Computed values

When BiLaS3 in P3m1 is calculated with GW (G0W0 from PBE), the calculated smallest direct gap is 2.175 eV. We ran r2SCAN+D3(BJ) on zirconium(IV) sulfide in P63mc and found that its calculated smallest direct gap is 1.832 eV.